PBEsol gives Ti_V (13-fold site) in a sheet of V3S2 (6.67% Ti substitution) a mean density of states in a window of roughly ±0.4 eV centred on E_F of 0.706 states/eV per atom. r2SCAN gives Fe13Si2 (C2/m) a mean density of states in a window of roughly ±0.4 eV centred on E_F of 0.558 states/eV per atom, a spin polarization near E_F of -31.76 % and a largest local magnetic moment (spin contribution) of 2.717 μB. HSE06 gives Ge_In (4-fold site) in MgLa2Zn4In3 (C222) (1/9 substitution) a mean density of states in a window of roughly ±0.4 eV centred on E_F of 0.301 states/eV per atom. r2SCAN predicts that Au substituting for Zn (site 1 of 3) in Hf6CuZn5 (C2/m) (1 in 10) has a mean density of states in a window of roughly ±0.4 eV centred on E_F of 0.613 states/eV per atom. r2SCAN-L gives Hf substituting for Pd (site 1 of 2) in D022 NbPd3 (I4/mmm) (1 in 27) a mean density of states in a window of roughly ±0.4 eV centred on E_F of 0.569 states/eV per atom. PBEsol predicts that Zr7TaHg8 (C2/m) (well-separated dopants) has a mean density of states in a window of roughly ±0.4 eV centred on E_F of 0.872 states/eV per atom. MS-B86bl predicts that neutral Co_Pt in CoPtGe2 (P21/m) (cell size N_atoms = 32) has a mean density of states in a window of roughly ±0.4 eV centred on E_F of 0.332 states/eV per atom. HSEsol predicts that V2MoB6 (P6/mmm) has a mean density of states in a window of roughly ±0.4 eV centred on E_F of 0.285 states/eV per atom. LDA gives TiPtS3Te (P3m1) a mean density of states in a window of roughly ±0.4 eV centred on E_F of 0.489 states/eV per atom. r2SCAN predicts that CoPTe (Pmn21) has a mean density of states in a window of roughly ±0.4 eV centred on E_F of 0.207 states/eV per atom. HISS predicts that Ge_Ta (13-fold site) in Ta2Se (P4/nmm) (25% Ge substitution) has a mean density of states in a window of roughly ±0.4 eV centred on E_F of 0.383 states/eV per atom. r2SCAN+rVV10 predicts that 2H-NbTe2 (P63/mmc) has a mean density of states in a window of roughly ±0.4 eV centred on E_F of 0.740 states/eV per atom. r2SCAN predicts that Ca9Ag18Cd2Ga16 (Cm) (intermediate pair) has a mean density of states in a window of roughly ±0.4 eV centred on E_F of 0.465 states/eV per atom. HISS predicts that neutral V_C (next to 2 Si and 2 W) in WTi2SiC4 (Pm) (cell size N_atoms = 32) has a mean density of states in a window of roughly ±0.4 eV centred on E_F of 0.227 states/eV per atom. HSE06 gives SnGe5 (P-3m1) a mean density of states in a window of roughly ±0.4 eV centred on E_F of 0.090 states/eV per atom. LDA gives a neutral Zn-on-Ir antisite in Sc4IrNi2Zn (R-3m) (32-atom cell) a mean density of states in a window of roughly ±0.4 eV centred on E_F of 0.712 states/eV per atom. HSE06 predicts that Cr_Au in Nb3Au2 (I4/mmm) (1/10 substitution) has a mean density of states in a window of roughly ±0.4 eV centred on E_F of 0.503 states/eV per atom, a spin polarization near E_F of 2.38 %, a total magnetization of the cell of 4.403 μB and a largest local magnetic moment (spin contribution) of 4.009 μB. HSE06 predicts that Sn_In (7-fold site) in Au5In3 (Cmcm) (1/12 substitution) has a mean density of states in a window of roughly ±0.4 eV centred on E_F of 0.267 states/eV per atom. HISS gives C_P in Ni5ZnP (P4/mmm) (1/4 substitution) a mean density of states in a window of roughly ±0.4 eV centred on E_F of 0.495 states/eV per atom. r2SCAN gives neutral V_Ni (site 2 of 5) in Ni8Ge3Si (Imm2) (cell size N_atoms = 36) a mean density of states in a window of roughly ±0.4 eV centred on E_F of 0.531 states/eV per atom. r2SCAN+rVV10 gives neutral V_Co in Mo2CoNi (P4/mmm) (cell size N_atoms = 32) a mean density of states in a window of roughly ±0.4 eV centred on E_F of 0.763 states/eV per atom, a spin polarization near E_F of 11.94 %, a total magnetization of the cell of 5.505 μB and a largest local magnetic moment (spin contribution) of 1.458 μB. optPBE-vdW gives a neutral Cu-on-Si antisite in Cu6InSi (Pmm2) (32-atom cell) a mean density of states in a window of roughly ±0.4 eV centred on E_F of 0.294 states/eV per atom. r2SCAN+rVV10 gives Si_Al (site 3 of 7) in CuAl3 (P-3m1) (2.08% Si substitution) a mean density of states in a window of roughly ±0.4 eV centred on E_F of 0.333 states/eV per atom. r2SCAN predicts that Ga_Zn in CaZnIn (P31m) (1/9 substitution) has a mean density of states in a window of roughly ±0.4 eV centred on E_F of 0.502 states/eV per atom. r2SCAN+rVV10 predicts that neutral V_Co (14-fold site) in FeCo4Ga3 (P4/mmm) (cell size N_atoms = 32) (remark: doubtful) has a mean density of states in a window of roughly ±0.4 eV centred on E_F of 0.345 states/eV per atom, a spin polarization near E_F of 13.87 %, a total magnetization of the cell of 20.79 μB and a largest local magnetic moment (spin contribution) of 3.077 μB. mBEEF gives PdNiPtSi2 (Pmc21) a mean density of states in a window of roughly ±0.4 eV centred on E_F of 0.161 states/eV per atom and a mixing energy relative to PdNi2Si2 and PdPt2Si2 in the P4/mbm structure of 12.95 meV atom⁻¹. r2SCAN+SOC gives Hf8C4N (R-3m) a mean density of states in a window of roughly ±0.4 eV centred on E_F of 0.343 states/eV per atom. HISS gives neutral C_i in VW (Fd-3m) (cell size N_atoms = 32) a mean density of states in a window of roughly ±0.4 eV centred on E_F of 0.659 states/eV per atom. optB88-vdW predicts that neutral V_Sb in BaAu2SnSb (I-4m2) (cell size N_atoms = 25) has a mean density of states in a window of roughly ±0.4 eV centred on E_F of 0.459 states/eV per atom. HISS predicts that Ta3NbV2C3 (Cm) has a mean density of states in a window of roughly ±0.4 eV centred on E_F of 0.239 states/eV per atom. PBEsol gives Sn_Al in Ag2CuAl (P4mm) (1/8 substitution) a mean density of states in a window of roughly ±0.4 eV centred on E_F of 0.251 states/eV per atom. PBEsol predicts that AuCu4Sn3 (Pmm2) has a mean density of states in a window of roughly ±0.4 eV centred on E_F of 0.412 states/eV per atom.